We ran r²SCAN on a neutral Ga-on-Mo antisite in MoNi9Ga2 (space group P4/mmm) (48-atom cell) and found that its avg. 1NN radial relaxation around the defect (+ outward, − inward) is 0.004 angstrom and its maximum atomic displacement in the host lattice is 0.032 angstrom.

We ran r²SCAN on a neutral V vacancy (site 1 of 4) in TiTa3V8 (space group P3m1) (36-atom cell) and found that its avg. 1NN radial relaxation around the defect (+ outward, − inward) is -0.212 angstrom and its maximum atomic displacement in the host lattice is 0.240 angstrom.

We ran r²SCAN on a neutral O vacancy (site 3 of 4) in α-NbO2 (space group I41/a) (48-atom cell) and found that its avg. 1NN radial relaxation around the defect (+ outward, − inward) is -0.139 angstrom and its maximum atomic displacement in the host lattice is 0.444 angstrom.

When a neutral Pt-on-Pd antisite (site 2 of 2) in Ba8Pt2Pd3 (space group C2/m) (26-atom cell) is calculated with r²SCAN, the avg. 1NN radial relaxation around the defect (+ outward, − inward) is -0.033 angstrom and the maximum atomic displacement in the host lattice is 0.035 angstrom.

We ran r²SCAN on a neutral Si vacancy (site 2 of 3) in Ca2TiPt3Si4 (space group P-4m2) (40-atom cell) and found that its avg. 1NN radial relaxation around the defect (+ outward, − inward) is 0.061 angstrom and its maximum atomic displacement in the host lattice is 0.080 angstrom.

We ran r²SCAN on a neutral palladium vacancy (VPd) in CsCl-type CaPd (32 atoms/cell) and found that its avg. 1NN radial relaxation around the defect (+ outward, − inward) is 0.028 angstrom and its maximum atomic displacement in the host lattice is 0.028 angstrom.

We ran r²SCAN on a neutral silicon vacancy (VSi) in LaAu2GaSi (space group P4/nmm, tetragonal) (40 atoms/cell) and found that its avg. 1NN radial relaxation around the defect (+ outward, − inward) is 0.007 angstrom and its maximum atomic displacement in the host lattice is 0.103 angstrom.

We ran r²SCAN on a neutral zinc antisite on the aluminum site (ZnAl) in Ti2Ir2Co2ZnAl (space group P-4m2, tetragonal) (32 atoms/cell) and found that its avg. 1NN radial relaxation around the defect (+ outward, − inward) is 0.022 angstrom and its maximum atomic displacement in the host lattice is 0.032 angstrom.

When a neutral Si-on-Mo antisite in WMoGe2Si2 (space group P4/mmm) (24-atom cell) is calculated with r²SCAN, the avg. 1NN radial relaxation around the defect (+ outward, − inward) is 0.039 angstrom and the maximum atomic displacement in the host lattice is 0.042 angstrom.

When a neutral silicon vacancy (VSi) in Ba2PtSi (space group R3m, rhombohedral) (28 atoms/cell) is calculated with r²SCAN, the avg. 1NN radial relaxation around the defect (+ outward, − inward) is 0.339 angstrom and the maximum atomic displacement in the host lattice is 0.340 angstrom.

We ran GGA-PBEsol on a neutral zinc vacancy (VZn) (next to 2 Ag, 2 Hf and 7 Zn) in HfAgZn14 (space group Amm2, orthorhombic) (32 atoms/cell) and found that its avg. 1NN radial relaxation around the defect (+ outward, − inward) is -0.075 angstrom and its maximum atomic displacement in the host lattice is 0.447 angstrom.

We ran r2SCAN+D3(BJ) on a neutral selenium vacancy (VSe) in PtSSe (space group P-3m1, trigonal) (24 atoms/cell) and found that its avg. 1NN radial relaxation around the defect (+ outward, − inward) is 0.002 angstrom and its maximum atomic displacement in the host lattice is 0.042 angstrom.

We ran r²SCAN on a neutral silicon vacancy (VSi) (next to 2 Ge and 2 Si) in GeSi2 (space group P2/m, monoclinic) (48 atoms/cell) and found that its avg. 1NN radial relaxation around the defect (+ outward, − inward) is -0.228 angstrom and its maximum atomic displacement in the host lattice is 0.482 angstrom.

We ran r²SCAN on a neutral tin vacancy (VSn) in AuCu2Sn3 (space group R-3c, rhombohedral) (24 atoms/cell) and found that its avg. 1NN radial relaxation around the defect (+ outward, − inward) is 0.001 angstrom and its maximum atomic displacement in the host lattice is 0.110 angstrom.

When a neutral palladium vacancy (VPd) (13-fold site) in Pd3Ag2Al (space group C2/m, monoclinic) (36 atoms/cell) is calculated with r²SCAN, the avg. 1NN radial relaxation around the defect (+ outward, − inward) is -0.031 angstrom and the maximum atomic displacement in the host lattice is 0.274 angstrom.

When a neutral Al-on-Sc antisite (site 3 of 4) in Sc5Al3N8 (space group P2/m) (32-atom cell) is calculated with r²SCAN, the avg. 1NN radial relaxation around the defect (+ outward, − inward) is -0.087 angstrom and the maximum atomic displacement in the host lattice is 0.149 angstrom.

When a neutral aluminum vacancy (VAl) (site 1 of 3) in InGaAl2P4 (space group P-4m2, tetragonal) (32 atoms/cell) is calculated with r²SCAN, the avg. 1NN radial relaxation around the defect (+ outward, − inward) is 0.014 angstrom and the maximum atomic displacement in the host lattice is 0.062 angstrom.

When a neutral gallium antisite on the indium site (GaIn) (site 5 of 5) in In5GaNAs5 (space group P1, triclinic) (24 atoms/cell) is calculated with r²SCAN, the avg. 1NN radial relaxation around the defect (+ outward, − inward) is -0.126 angstrom and the maximum atomic displacement in the host lattice is 0.163 angstrom.

When a neutral yttrium vacancy (VY) (5-fold site) in Y2FeC2 (space group C2/m, monoclinic) (30 atoms/cell) is calculated with r²SCAN, the avg. 1NN radial relaxation around the defect (+ outward, − inward) is 0.157 angstrom and the maximum atomic displacement in the host lattice is 0.286 angstrom.

We ran r²SCAN on a neutral phosphorus vacancy (VP) (site 4 of 4) in Ga6P4AsSb (space group P3m1, trigonal) (36 atoms/cell) and found that its avg. 1NN radial relaxation around the defect (+ outward, − inward) is -0.199 angstrom and its maximum atomic displacement in the host lattice is 0.418 angstrom.

We ran r²SCAN on a neutral ruthenium vacancy (VRu) in RuIr5 (space group Cmmm, orthorhombic) (36 atoms/cell) and found that its avg. 1NN radial relaxation around the defect (+ outward, − inward) is -0.018 angstrom and its maximum atomic displacement in the host lattice is 0.051 angstrom.

When a neutral Pd vacancy (11-fold site) in Pd8As2P (space group P-1) (33-atom cell) is calculated with r²SCAN (remark: doubtful: the result may have an error that comes from the set-up or the analysis), the avg. 1NN radial relaxation around the defect (+ outward, − inward) is -0.329 angstrom.

We ran r²SCAN on a neutral Ge vacancy in NaAuGe (space group Imm2) (24-atom cell) and found that its avg. 1NN radial relaxation around the defect (+ outward, − inward) is 0.234 angstrom and its maximum atomic displacement in the host lattice is 0.395 angstrom.

We ran r²SCAN on a neutral Ni vacancy (site 4 of 4) in Sc3Ni7P4 (space group C2/m) (28-atom cell) and found that its avg. 1NN radial relaxation around the defect (+ outward, − inward) is -0.016 angstrom and its maximum atomic displacement in the host lattice is 0.098 angstrom.

We ran r²SCAN on a neutral O vacancy (4-fold site) in AgPd2AuO4 (space group P2/m) (24-atom cell) and found that its avg. 1NN radial relaxation around the defect (+ outward, − inward) is -0.196 angstrom and its maximum atomic displacement in the host lattice is 0.447 angstrom.

We ran GGA-PBEsol on a neutral zirconium vacancy (VZr) (site 2 of 3) in Zr3Ta2WC6 (space group P1, triclinic) (36 atoms/cell) and found that its avg. 1NN radial relaxation around the defect (+ outward, − inward) is 0.027 angstrom and its maximum atomic displacement in the host lattice is 0.179 angstrom.

We ran r²SCAN on a neutral platinum antisite on the zinc site (PtZn) in Hf3PtCu2Zn3 (space group P31m, trigonal) (27 atoms/cell) and found that its avg. 1NN radial relaxation around the defect (+ outward, − inward) is 0.139 angstrom and its maximum atomic displacement in the host lattice is 0.172 angstrom.

When a neutral iridium antisite on the chromium site (IrCr) in CrIr2Rh (space group P4/mmm, tetragonal) (32 atoms/cell) is calculated with r²SCAN, the avg. 1NN radial relaxation around the defect (+ outward, − inward) is 0.002 angstrom and the maximum atomic displacement in the host lattice is 0.021 angstrom.

We ran r²SCAN on a neutral silver vacancy (VAg) (next to 6 Al and 3 Zr) in ZrAgAl (space group P31m, trigonal) (27 atoms/cell) and found that its avg. 1NN radial relaxation around the defect (+ outward, − inward) is -0.131 angstrom and its maximum atomic displacement in the host lattice is 0.291 angstrom.

We ran r²SCAN on a neutral Zr vacancy (3-fold site) in Zr4GaC3 (space group P63/mmc) (48-atom cell) and found that its avg. 1NN radial relaxation around the defect (+ outward, − inward) is 0.205 angstrom and its maximum atomic displacement in the host lattice is 0.667 angstrom.

When a neutral N vacancy (next to 6 In) in Sc2In2GaN5 (space group R-3m) (30-atom cell) is calculated with r²SCAN, the avg. 1NN radial relaxation around the defect (+ outward, − inward) is -0.012 angstrom and the maximum atomic displacement in the host lattice is 0.020 angstrom.

We ran r²SCAN on a neutral niobium vacancy (VNb) in NbCo4Ni (space group F-43m, cubic) (24 atoms/cell) and found that its avg. 1NN radial relaxation around the defect (+ outward, − inward) is -0.006 angstrom and its maximum atomic displacement in the host lattice is 0.062 angstrom.